DFT (PBEsol) run on RuPtNi2Ge4 in Pm, #6, (001) in-plane biaxial strain of +2.4% finished: maximum distance from Ni to its first-shell neighbors = 2.930 Å, strain component in the direction normal to (001) = -2.864 %
DFT (PBE) run on Ni4GeSi3 in Pm, +2.4% biaxial strain in the (010) plane finished: maximum distance from Ni to its first-shell neighbors = 2.862 Å, strain component in the direction normal to (010) = -4.016 %
DFT (PBE) run on W2PtNi in Pmmm, +1% biaxial strain in the (001) plane finished: maximum distance from Ni to its first-shell neighbors = 2.749 Å, strain component in the direction normal to (001) = -0.623 %
DFT (PBEsol) run on Mn2CoNi in Pmmm, #47, (001) in-plane biaxial strain of -1% finished: maximum distance from Ni to its first-shell neighbors = 2.469 Å, strain component in the direction normal to (001) = 0.587 %
DFT (PBEsol) run on PtPd2NiSi4 in Pm, -1% biaxial strain in the (010) plane finished: maximum distance from Ni to its first-shell neighbors = 2.815 Å, strain component in the direction normal to (010) = 1.316 %
DFT (PBE) run on Fe4Co3Ni in Cmmm, #65, +0.75% strain applied along the [010] axis finished: maximum distance from Ni to its first-shell neighbors = 2.868 Å, mean lateral strain ε_lat = -0.317 %
DFT (PBEsol) run on MnP-type NiSi in Pnma finished: maximum distance from Ni to its first-shell neighbors = 2.660 Å
DFT (PBEsol) run on BaNi2As2 in C2/m, #12, (001) in-plane biaxial strain of +0.8% finished: maximum distance from Ni to its first-shell neighbors = 2.369 Å, strain component in the direction normal to (001) = -0.574 %
DFT (PBEsol) run on RuCoNi in Cm, +2.4% biaxial strain in the (100) plane finished: maximum distance from Ni to its first-shell neighbors = 2.642 Å, strain component in the direction normal to (100) = -2.671 %
DFT (PBE) run on Pt2Ni2GeSi3 in Pm, +0.75% uniaxial strain along [100] finished: maximum distance from Ni to its first-shell neighbors = 2.911 Å, mean lateral strain ε_lat = -0.249 %
DFT (PBEsol) run on PdNiGeSi in Pm, +3% biaxial strain in the (001) plane finished: maximum distance from Ni to its first-shell neighbors = 2.962 Å, strain component in the direction normal to (001) = -3.225 %
DFT (PBEsol) run on MnFe2Co4Ni5 in Pmmm, #47, under 12 GPa pressure finished: maximum distance from Ni to its first-shell neighbors = 2.431 Å, (V − V0)/V0 = -4.996 %
DFT (PBEsol) run on CoNi3Si8 in Pmmm, +2.4% uniaxial strain along [001] finished: maximum distance from Ni to its first-shell neighbors = 2.359 Å, mean lateral strain ε_lat = -0.716 %
DFT (PBE) run on Pt3NiGe2Si2 in Pm, #6, (001) in-plane biaxial strain of -1.2% finished: maximum distance from Ni to its first-shell neighbors = 3.025 Å, strain component in the direction normal to (001) = 1.307 %
DFT (PBE) run on YZr2Ni3Al3 in Imm2, #44, (001) in-plane biaxial strain of -1.2% finished: maximum distance from Ni to its first-shell neighbors = 2.785 Å, strain component in the direction normal to (001) = 1.066 %
DFT (PBE) run on Ni3In2Sb2 in Cm, #8, (010) in-plane biaxial strain of -1.5% finished: maximum distance from Ni to its first-shell neighbors = 2.874 Å, strain component in the direction normal to (010) = 1.558 %
DFT (PBE) run on TiPtNi2Si4 in Pm, #6, (001) in-plane biaxial strain of +0.8% finished: maximum distance from Ni to its first-shell neighbors = 2.712 Å, strain component in the direction normal to (001) = -0.886 %
DFT (PBE) run on δ-Ni3Sb, +2% strain applied along the [001] axis (remark: doubtful) finished: maximum distance from Ni to its first-shell neighbors = 2.727 Å
DFT (PBE) run on MnP-type NiGe, (010) in-plane biaxial strain of +2% finished: maximum distance from Ni to its first-shell neighbors = 2.838 Å, strain component in the direction normal to (010) = -2.769 %
DFT (PBEsol) run on FeCo2Ni3 in C2/m, #12, under 5 GPa pressure finished: maximum distance from Ni to its first-shell neighbors = 2.472 Å, (V − V0)/V0 = -2.064 %
DFT (r2SCAN) run on Ni3GeSi2 in Pm, #6, -2% strain applied along the [001] axis finished: maximum distance from Ni to its first-shell neighbors = 2.747 Å, mean lateral strain ε_lat = 1.060 %
DFT (PBEsol) run on NiAu in C2/m, #12, (100) in-plane biaxial strain of -2% finished: maximum distance from Ni to its first-shell neighbors = 2.711 Å, strain component in the direction normal to (100) = 2.122 %
DFT (PBE) run on NiFe in C2/m, #12, +0.8% strain applied along the [001] axis finished: maximum distance from Ni to its first-shell neighbors = 2.586 Å, mean lateral strain ε_lat = -0.224 %
DFT (PBEsol) run on NiCdO4 in Imma, #74, under 6 GPa pressure finished: maximum distance from Ni to its first-shell neighbors = 1.875 Å, (V − V0)/V0 = -14.40 %